Calculated properties

transition-state theory on rev-vdW-DF2//r²SCAN+rVV10 run on α-cristobalite SiO2(101) with 4.9 single silanols per nm², reaction O-AlMeCl* + H → O-AlMe* + HCl (ligand's removal by a hydrogen atom; following O-H* + AlMe2Cl → O-AlMeCl* + CH4; the grafted Al is bonded to one O and one OH of the surface), 1.63 nm² cell (remark: not checked against measurements) finished: base-10 logarithm of the forward reaction rate (s⁻¹ per vacant site) for the gaseous reactant at 1 Torr and 100 °C = -5.4, base-10 logarithm of the forward reaction rate (s⁻¹ per vacant site) for the gaseous reactant at 1 Torr and 200 °C = -3.1, base-10 logarithm of the forward reaction rate (s⁻¹ per vacant site) for the gaseous reactant at 1 Torr and 300 °C = -1.6, base-10 logarithm of the forward reaction rate (s⁻¹ per vacant site) for the gaseous reactant at 1 Torr and 400 °C = -0.5
transition-state theory on HSE06-D3(BJ)//r²SCAN+rVV10 run on Ge(111), with one H on each top Ge atom, etch step (*Ge)GeH2Cl + H2O(g) → *GeH + GeH2Cl(OH)(g) (H2O breaking the last Ge-Ge back bond), 1.25 nm² cell (remark: r2SCAN+rVV10 missed its lab check on barriers) finished: base-10 logarithm of the reaction rate in s⁻¹ per unoccupied site, starting from the gaseous reactant at 1 Torr and 25 °C = -23.5, base-10 logarithm of the reaction rate in s⁻¹ per unoccupied site, starting from the gaseous reactant at 1 Torr and 250 °C = -12.6, base-10 logarithm of the reaction rate in s⁻¹ per unoccupied site, starting from the gaseous reactant at 1 Torr and 600 °C = -6.7, log base 10 of the per-second reaction rate constant of the adsorbed species at 25 °C = -17.5, log base 10 of the per-second reaction rate constant of the adsorbed species at 250 °C = -5.5
transition-state theory on rev-vdW-DF2//r²SCAN+rVV10 run on β-Si3N4(0001) with 6.0 NH2 and 6.0 NH per nm², reaction Ga-N-H* + SiH2I2 → Ga-N-SiH2I* + HI (next cycle's ligand exchange; following N-H* + GaMe3 → N-GaMe2* + CH4 and then N-GaMe2* + NH3 → N-GaMe(NH2)* + CH4 and then N-GaMe(NH2)* + NH3 → N-Ga(NH2)2* + CH4; the grafted Ga is bonded to one N and one NH2 of the surface), 1.50 nm² cell (remark: r2SCAN+rVV10 missed its lab check on barriers; a higher saddle may lie on the way) finished: base-10 logarithm of the forward reaction rate (s⁻¹ per vacant site) for the gaseous reactant at 1 Torr and 400 °C = 1.2, base-10 log of the elementary-step rate constant, in s⁻¹, from the adsorbed initial state at 100 °C = -5.5, base-10 log of the elementary-step rate constant, in s⁻¹, from the adsorbed initial state at 200 °C = -1.7, base-10 log of the elementary-step rate constant, in s⁻¹, from the adsorbed initial state at 300 °C = 0.9, base-10 log of the elementary-step rate constant, in s⁻¹, from the adsorbed initial state at 400 °C = 2.7
transition-state theory on r²SCAN+rVV10 run on H-covered Si(111), reaction GeH3SiH3(g) + H* → GeH3* + SiH4(g) (exchange with a surface group; the molecule's Ge atom gives one of its own H atoms to the leaving group, and takes the surface's) at a surface Si atom, 1.15 nm² cell (remark: not checked against measurements) finished: base-10 logarithm of the forward reaction rate (s⁻¹ per vacant site) for the gaseous reactant at 1 Torr and 400 °C = -6.7, base-10 logarithm of the forward reaction rate (s⁻¹ per vacant site) for the gaseous reactant at 1 Torr and 600 °C = -4.4, base-10 logarithm of the forward reaction rate (s⁻¹ per vacant site) for the gaseous reactant at 1 Torr and 800 °C = -2.9, base-10 logarithm of the forward reaction rate (s⁻¹ per vacant site) for the gaseous reactant at 1 Torr and 1000 °C = -1.9, base-10 log of the elementary-step rate constant, in s⁻¹, from the adsorbed initial state at 400 °C = 2.4
transition-state theory on HSE06-D3(BJ)//r²SCAN+rVV10 run on H/Si0.5Ge0.5(100)-(2×1) at a coverage of one H on each dimer atom, etch step H2O2(g) → H2O (near the surface, with no covalent bond to it) + O (on a further Ge and its neighbour Si), with the surface's Ge-Si parted (the first reaction of H2O2 near the Si-Si back bond of (*GeH)(*Si)2SiH), near the site: one Si that starts bonded to Si at 2.35, Ge at 2.38, Ge at 2.40 and Ge at 2.41 Å, 1.22 nm² cell (remark: r2SCAN+rVV10 missed its lab check on barriers; a structure isn't fully relaxed; another bond may react more easily; one random arrangement of the alloy) finished: base-10 logarithm of the reaction rate in s⁻¹ per unoccupied site, starting from the gaseous reactant at 1 Torr and 25 °C = -10.2, base-10 logarithm of the reaction rate in s⁻¹ per unoccupied site, starting from the gaseous reactant at 1 Torr and 250 °C = -4.6, base-10 logarithm of the reaction rate in s⁻¹ per unoccupied site, starting from the gaseous reactant at 1 Torr and 600 °C = -1.4, log base 10 of the per-second reaction rate constant of the adsorbed species at 25 °C = -4.4, log base 10 of the per-second reaction rate constant of the adsorbed species at 250 °C = 2.7, log base 10 of the per-second reaction rate constant of the adsorbed species at 600 °C = 6.6
transition-state theory on ωB97M-V//r²SCAN+rVV10 with a CCSD(T) cluster correction run on diamond(001)-2x1, H-covered except at the site, reaction C2H4(g) → C2H4* (addition to dangling bonds; one C atom bonds to each site) at the two atoms of one dimer (bare C and bare C), cell cross-section 1.01 nm² parallel to the surface (remark: r2SCAN+rVV10 missed its lab check on barriers) finished: log₁₀ of the rate of crossing the barrier from the gas, per free site, in s⁻¹, at p = 1 Torr and T = 700 °C = -7.0, log₁₀ of the rate of crossing the barrier from the gas, per free site, in s⁻¹, at p = 1 Torr and T = 900 °C = -5.4, log₁₀ of the rate of crossing the barrier from the gas, per free site, in s⁻¹, at p = 1 Torr and T = 1100 °C = -4.2
transition-state theory on HSE06-D3(BJ)//r²SCAN+rVV10 run on amorphous InGaZnO4 with 6.9×10¹⁴ OH/cm², reaction O-SiHCl2* + H2O → O-SiHCl(OH)* + HCl (co-reactant's ligand exchange; following O-H* + SiHCl3 → O-SiHCl2* + HCl; the grafted Si is bonded to one O of the surface), cell cross-section 1.16 nm² parallel to the surface (remark: r2SCAN+rVV10 missed its lab check on barriers; a higher saddle may lie on the way; a lower path may exist; one patch of a glass that a learned potential made) finished: log₁₀ of the rate of crossing the barrier from the gas, per free site, in s⁻¹, at p = 1 Torr and T = 100 °C = -6.2, log₁₀ of the rate of crossing the barrier from the gas, per free site, in s⁻¹, at p = 1 Torr and T = 200 °C = -4.7, log₁₀ of the rate of crossing the barrier from the gas, per free site, in s⁻¹, at p = 1 Torr and T = 300 °C = -3.7, log₁₀ of the rate of crossing the barrier from the gas, per free site, in s⁻¹, at p = 1 Torr and T = 400 °C = -3.0, log10[k(100 °C)/s⁻¹], starting from the adsorbed state = -4.6, log10[k(200 °C)/s⁻¹], starting from the adsorbed state = -1.1
transition-state theory on HSE06-D3(BJ)//r²SCAN+rVV10 run on GaAs(110) (clean surface), etch step *Ga + *AsH2 + HBr(g) → *Ga-Br + AsH3(g) (HBr turning AsH2 into AsH3; once the site has reacted with 2 HBr), computational cell spanning 1.35 nm² in the surface plane (remark: not checked against measurements; the barrier may be largely the molecule's release from another site) finished: base-10 logarithm of the reaction rate in s⁻¹ per unoccupied site, starting from the gaseous reactant at 1 Torr and 600 °C = 4.0, log base 10 of the per-second reaction rate constant of the adsorbed species at 25 °C = 4.9, log base 10 of the per-second reaction rate constant of the adsorbed species at 250 °C = 8.0, log base 10 of the per-second reaction rate constant of the adsorbed species at 600 °C = 9.7
transition-state theory on r²SCAN+rVV10 run on bare Au(111), reaction NH3 → NH2* + H* (dissociative adsorption), 1.16 nm² cell (remark: this method missed its lab check on barriers) finished: log₁₀ of the rate of crossing the barrier from the gas, per free site, in s⁻¹, at p = 1 Torr and T = 100 °C = -15.6, log₁₀ of the rate of crossing the barrier from the gas, per free site, in s⁻¹, at p = 1 Torr and T = 200 °C = -11.7, log₁₀ of the rate of crossing the barrier from the gas, per free site, in s⁻¹, at p = 1 Torr and T = 300 °C = -9.2, log₁₀ of the rate of crossing the barrier from the gas, per free site, in s⁻¹, at p = 1 Torr and T = 400 °C = -7.4, log10[k(100 °C)/s⁻¹], starting from the adsorbed state = -14.2, log10[k(200 °C)/s⁻¹], starting from the adsorbed state = -8.7
transition-state theory on r²SCAN+rVV10 run on otherwise clean GaSb(110), reaction H2(g) + CH3* → H* + CH4(g) (exchange with a surface group; the molecule's H atom bonds to the surface group's C atom, and the rest of the molecule stays on the surface) at a surface Ga atom, a neighbouring Sb bears H, 1.58 nm² cell (remark: not checked against measurements) finished: log₁₀ of the rate of crossing the barrier from the gas, per free site, in s⁻¹, at p = 1 Torr and T = 400 °C = -7.0, log₁₀ of the rate of crossing the barrier from the gas, per free site, in s⁻¹, at p = 1 Torr and T = 550 °C = -5.1, log₁₀ of the rate of crossing the barrier from the gas, per free site, in s⁻¹, at p = 1 Torr and T = 700 °C = -3.8